low-cristobalite SiO2(101) (single-silanol coverage: 4.9 nm⁻²), band of the O-H stretch of OH bonded to Hf and Si (one mode per cell) at the reacting site before the step Hf-O-H* + AlMe3 → Hf-O-AlMe2* + CH4 (earlier: HfCl4 binds at O-H and loses Cl as HCl, then H2O replaces the grafted group's Cl with OH, releasing HCl (three times)), cell area 1.6 nm² by DFT (PBEsol) (remark: not checked against measurements) -> out-of-plane IR intensity per cell 23 km/mol
β-Si3N4(0001) with 6.0 NH2 and 6.0 NH per nm², band of the Si-N stretch of NH2 bonded to Si (mixed with the motion of the slab's own bonds; 4 modes per cell) at the reacting site after the step Mo(CO)6 → Mo(CO)5* + CO, 1.5 nm² cell by rev-vdW-DF2 (remark: not checked against measurements; the product may have lower forms) -> out-of-plane IR intensity per cell 42 km/mol
hydroxylated α-Al2O3(0001), with 15.3 bridging OH per nm², band of the bend of OH bonded to two Al (mixed with the bend of OH bonded to two Al and Mo; the 4th highest in wavenumber of 7 such; one mode per cell) at the reacting site before the step O-H* + (O)2MoF4* → (O)3MoF3* + HF (earlier: MoF6 binds at O-H and loses F as HF, then the grafted group loses F as HF to another O-H), 1.4 nm² cell by r2SCAN+rVV10 (remark: not checked against measurements) -> out-of-plane IR intensity per cell 32 km/mol
clean Si(001)-2×1, band of the bend of SiH bonded to three Si (2 modes per cell) at the reacting site after the step Ge2H6(g) → Ge2H5* + H* (at neighbouring atoms of two dimers in one row (bare Si and bare Ge)), 2.4 nm² cell by DFT (PBEsol) (remark: not checked against measurements; the product may have lower forms) -> out-of-plane IR intensity per cell 0.1 km/mol
Ge(110) slab with H atoms on the remaining surface sites, band of the bend of GeH bonded to three Ge (6 modes per cell) at the reacting site after the step H2S(g) → SH* + H* (at two bonded surface atoms (bare Ge and bare Ge)), cell area 1.4 nm² by r2SCAN+rVV10 (remark: not checked against measurements; the product may have lower forms) -> out-of-plane IR intensity per cell 3.4 km/mol
Ru(0001) (clean), band of the symmetric Ru-F stretch of F bonded to three Ru (one mode per cell) at the reacting site before the step F* + SiF3* → SiF4 (earlier: SiF4 dissociates at its bond to F), cell area 1.0 nm² by r2SCAN+rVV10 (remark: not checked against measurements) -> out-of-plane IR intensity per cell 3.5 km/mol
a-InGaZnO4 terminated by OH at an areal density of 6.9 nm⁻², band of the bend of OH bonded to Ga and In (the higher in wavenumber of 2 such; one mode per cell) at the reacting site after the step O-SiH3* + H2O → O-SiH2(OH)* + H2 (earlier: SiH3(NiPr2) binds at O-H and loses NiPr2 as HNiPr2), cell area 1.2 nm² by DFT (PBEsol) (remark: not checked against measurements; one small patch, and a learned potential made the glass; the product may have lower forms; rough, from few k-points) -> sum of the two in-plane components of the infrared intensity per cell 140 km/mol
Rh(111) (clean), band of the C-H stretch of CH3 bonded to two Rh (the higher in wavenumber of 2 such; one mode per cell) at the reacting site after the step OMe* → O* + CH3* (earlier: OMe is adsorbed alone), cell area 1.0 nm² by rev-vdW-DF2 (remark: not checked against measurements; the product may have lower forms) -> out-of-plane IR intensity per cell 0.4 km/mol
hydroxylated m-HfO2(-111) with 2.3 terminal and 2.3 bridging OH groups per nm², band of the Hf-O stretch of OH bonded to two Hf (mixed with the bend of OH bonded to two Hf; 2 modes per cell) at the reacting site after the step O-H* + TaCl5 → O-TaCl4* + HCl, cell area 1.3 nm² by DFT (PBEsol) (remark: not checked against measurements; the product may have lower forms; less sure, as it couples to atoms that were held) -> out-of-plane IR intensity per cell 28 km/mol
Ir(111) (clean), band of the antisymmetric C-H stretch of CH3 bonded to C (mixed with the symmetric C-H stretch of CH2 bonded to C and Ir; 2 modes per cell) at the reacting site before the step Et* + H* → C2H6 (earlier: C2H6 dissociates at a bond to H), cell area 1.0 nm² by rev-vdW-DF2 (remark: not checked against measurements) -> out-of-plane IR intensity per cell 9.9 km/mol
bare Mo(110), band of the rock of CH3 bonded to N (mixed with the antisymmetric N-C stretch of CH3 bonded to N; the 4th highest in wavenumber of 4 such; one mode per cell) at the reacting site before the step NMe2* + H* → HNMe2 (earlier: HNMe2 dissociates at a bond to H), 1.1 nm² cell by r2SCAN+rVV10 (remark: not checked against measurements) -> out-of-plane IR intensity per cell 0.0 km/mol
hydroxylated tetragonal SrTiO3(001), SrO-ended, with 3.3 OH that bridge two Sr and 3.3 lattice OH per nm², band of the bend of OH bonded to two Sr (mixed with the Ti-O stretch of OH bonded to two Sr and Ti; skeletal bend at OH bonded to two Sr and Ti; 5 modes per cell), cell area 1.2 nm² by DFT (PBEsol) (remark: not checked against measurements; the real surface's full reconstruction is left out) -> out-of-plane IR intensity per cell 0.1 km/mol
clean MgO(100), band of the antisymmetric N-C stretch of CH3 bonded to N (one mode per cell) at the reacting site after the step SiMe3(NMe2) → SiMe3* + NMe2*, cell area 1.4 nm² by r2SCAN+rVV10 (remark: not checked against measurements; the product may have lower forms) -> out-of-plane IR intensity per cell 0.0 km/mol
Si0.5Ge0.5(100) with every dimer's Si capped by OH and its Ge by H, the OH groups on alternate sides of the row, band of the Si-O stretch of O bonded to Mo and Si (mixed with the Mo-O stretch of O bonded to Mo and Si; bend of GeH bonded to three Si; one mode per cell) at the reacting site after the step O-H* + MoO2Cl2 → O-MoO2Cl* + HCl, cell area 1.2 nm² by DFT (PBEsol) (remark: not checked against measurements; one random arrangement of the alloy; the product may have lower forms) -> out-of-plane IR intensity per cell 0.6 km/mol
hydroxylated hexagonal La2O3(0001), with 10.0 OH per nm², band of the bend of OH bonded to two La (mixed with the bend of OH bonded to three La; the 3rd highest in wavenumber of 3 such; one mode per cell) at the reacting site before the step O-H* + HfCl4 → O-HfCl3* + HCl, 1.2 nm² cell by DFT (PBEsol) (remark: not checked against measurements; one of several forms of this termination; rough, from few k-points) -> sum of the two in-plane components of the infrared intensity per cell 23 km/mol